Crystal  Symmetry  Case  Theory  Remark  Result
Co interstitial in a-Si4O5N2  -  +3 charge state, Fermi level at the middle of the gap, averaged over supercells using the most stable site in each  r2SCAN+rVV10 on r2SCAN geometries  not checked against measurements; a learned potential made the glass; charge or spin leaves the guest in some cells  solution energy (against bulk Co) 6.78 eV; solution energy (against a free Co atom) 1.89 eV
Zr  P63/mmc  Ga_Zr  RPBE on r2SCAN geometries  not checked against measurements  solution energy (against bulk Ga) -0.80 eV
Ta  P42/mnm  Pd_i  optB86b-vdW on r2SCAN geometries  not checked against measurements  solution energy (against bulk Pd) 2.41 eV
RhSi  Pnma  Os on Rh's site  RPBE on r2SCAN geometries  not checked against measurements  solution energy (against bulk Os and bulk Rh) 1.01 eV
NbC  Fm-3m  Au_i  optB86b-vdW on r2SCAN geometries  not checked against measurements; it pushes an atom of C off its site  solution energy (against bulk Au) 8.47 eV
In interstitial in a-TiO2  -  +3 charge state, Fermi level at the middle of the gap, averaged over supercells using the most stable site in each  r2SCAN  not checked against measurements; a learned potential made the glass  solution energy (against bulk In) -3.28 eV; solution energy (against a free In atom) -5.68 eV
PtAl2  Fm-3m  Fe_Pt, chemical-potential range limited by precipitation of the pure elements or by vacancies forming spontaneously, without other compounds as competing phases  r2SCAN  not checked against measurements  solution energy (Pt-rich, Fe from bulk Fe) 3.18 eV; solution energy (Al-rich, Fe from bulk Fe) 0.28 eV
MoP  P-6m2  interstitial C, most stable site, C taken from CH4 with release of H2  RPBE on rescaled r2SCAN geometries  not checked against measurements  solution energy (without zero-point energy) 5.14 eV; solution energy (with zero-point energy from r2SCAN) 4.59 eV
RuAl  Pm-3m  V_Ru–I complex, I coordinated by 7 Ru and 7 Al, one Al displaced from its site onto the Ru sublattice, vacancy formation energy included, I referenced to I2 gas and removed Ru to elemental Ru  r2SCAN+rVV10 on rescaled r2SCAN geometries  not checked against measurements  solution energy (without zero-point energy) 3.63 eV; solution energy (with zero-point energy from r2SCAN) 3.66 eV
Ti5Si3  P63/mcm  C_i, C in its ground-state site, adjacent to 6 Ti, carbon reference state: diamond  r2SCAN  not checked against measurements  solution energy (without zero-point energy) -2.02 eV
Al interstitial in a-As2Se3  -  +3 charge state, Fermi level at the middle of the gap, averaged over supercells using the most stable site in each  PBEsol on r2SCAN geometries  not checked against measurements; a learned potential made the glass; the guest binds to a flaw of the glass in some cells  solution energy (against bulk Al) -0.28 eV; solution energy (against a free Al atom) -4.09 eV
RhAl  Pm-3m  Ag_Rh  RPBE on r2SCAN geometries  not checked against measurements  solution energy (against bulk Ag and bulk Rh) 2.74 eV
HfC  Fm-3m  Ag_Hf  optB86b-vdW on r2SCAN geometries  not checked against measurements  solution energy (against bulk Ag and bulk Hf) 7.47 eV
Ti2AlN  P63/mmc  V_Al–C complex, C surrounded by 3 Ti and 2 Al, including the cost of creating the vacancy, relative to C in diamond and pure elemental Al  r2SCAN+rVV10 on rescaled r2SCAN geometries  not checked against measurements; a site further from the vacancy may bind it more  solution energy (without zero-point energy) 3.84 eV
amorphous SiO2 with one OH group to six Si, containing one interstitial Ir atom  -  q = 0, ensemble mean over amorphous models, lowest-energy site in each  DD-PBE0 on r2SCAN geometries  not checked against measurements; the glass is a bond-switching model  solution energy (against a free Ir atom) -1.95 eV
an extra Ge atom in amorphous AlN  -  charge +4, Fermi level at mid-gap, mean over cells' lowest sites  PBEsol on r2SCAN geometries  not checked against measurements; a learned potential made the glass  solution energy (against bulk Ge) 4.24 eV; solution energy (against a free Ge atom) 0.09 eV
HfN  Fm-3m  interstitial Ge  optB86b-vdW on r2SCAN geometries  not checked against measurements; it pushes an atom of N off its site  solution energy (against bulk Ge) 8.56 eV
Ti2CN  I41/amd  Sb_N, atomically ordered alloy  PBEsol on r2SCAN geometries  not checked against measurements  solution energy (against bulk Sb and N2) 9.67 eV
TiTaN2  I41/amd  Pt_Ti, atomically ordered alloy  RPBE on r2SCAN geometries  not checked against measurements  solution energy (against bulk Pt and bulk Ti) 5.66 eV
OsAl  Pm-3m  V_Os–Br complex, Br adjacent to 8 Al and 6 Os, including the cost of creating the Os vacancy, relative to gas-phase Br2 and pure osmium  RPBE on rescaled r2SCAN geometries  not checked against measurements  solution energy (without zero-point energy) 3.78 eV; solution energy (with zero-point energy from r2SCAN) 3.79 eV
Ir interstitial in a-CaMgSi2O6  -  -1 charge state, Fermi level at the middle of the gap, averaged over supercells using the most stable site in each  DD-PBE0 on r2SCAN geometries  not checked against measurements; a learned potential made the glass  solution energy (against a free Ir atom) -1.58 eV
silicon-rich amorphous SiN:H containing 13 at.% hydrogen (modeled as Si52N56H16)  -  one N2 molecule, most favorable site in one cell, center to nearest glass atom 2.39 Å before insertion, shortest contact after insertion 2.32 Å for N–H  rev-vdW-DF2 on r2SCAN+rVV10 geometries  not checked against measurements; the glass is a bond-switching model; for the intact gas, which may also react with the glass  solution energy (from the free gas, negative if bound) 0.04 eV
MoSi2  I4/mmm  Hf on Si's site  PBEsol on r2SCAN geometries  not checked against measurements; may not be converged with the cell's size  solution energy (against bulk Hf and bulk Si) 1.94 eV
ZrB2  P6/mmm  C trapped at a vacancy of B, C next to 3 B, including the vacancy's formation, C taken from CH4 with release of H2, removed B referred to the pure element  r2SCAN+rVV10 on rescaled r2SCAN geometries  not checked against measurements  solution energy (without zero-point energy) 3.01 eV; solution energy (with zero-point energy from r2SCAN) 2.44 eV
VN  P-6m2  Sn_N  PBEsol on r2SCAN geometries  not checked against measurements  solution energy (against bulk Sn and N2) 12.70 eV
IrAl  Pm-3m  V_Al–He complex, He with 8 Ir and 6 Al neighbors, including vacancy formation, chemical potentials from gaseous He and pure Al  r2SCAN  not checked against measurements; the real crystal is probably full of vacancies, unlike this ideal one  solution energy (without zero-point energy) 3.06 eV; solution energy (with zero-point energy) 3.16 eV
W dissolved interstitially in amorphous silicon nitride SiN:H with 20% H  -  +3 charge state, Fermi level at the middle of the gap, averaged over supercells using the most stable site in each  DD-PBE0 on r2SCAN geometries  not checked against measurements; the glass is a bond-switching model; the glass settled further in some cells  solution energy (against a free W atom) -1.42 eV
an extra Be atom in fluorosilicate glass (SiOF) with 7% F  -  charge +1, Fermi level at mid-gap, mean over cells' lowest sites  HSE06 on r2SCAN geometries  not checked against measurements; the glass is a bond-switching model  solution energy (against a free Be atom) -2.06 eV
Co interstitial in a-Zr2Al2O7  -  -1 charge state, Fermi level at the middle of the gap, averaged over supercells using the most stable site in each  r2SCAN  not checked against measurements; a learned potential made the glass  solution energy (against bulk Co) 3.84 eV; solution energy (against a free Co atom) -0.78 eV
TiSi2  Cmcm  Os_Ti, chemical-potential range limited by precipitation of the pure elements or by vacancies forming spontaneously, without other compounds as competing phases  PBEsol on r2SCAN geometries  not checked against measurements  solution energy (Ti-rich, Os from bulk Os) 2.86 eV; solution energy (Si-rich, Os from bulk Os) 0.85 eV
AuAl2  Fm-3m  Cr_Au, chemical-potential range limited by precipitation of the pure elements or by vacancies forming spontaneously, without other compounds as competing phases  PBEsol on r2SCAN geometries  not checked against measurements  solution energy (Au-rich, Cr from bulk Cr) 3.29 eV; solution energy (Al-rich, Cr from bulk Cr) 1.94 eV
Ru interstitial in a-GeO2  -  +1 charge state, Fermi level at the middle of the gap, averaged over supercells using the most stable site in each  DD-PBE0 on r2SCAN geometries  not checked against measurements; a learned potential made the glass  solution energy (against a free Ru atom) -3.49 eV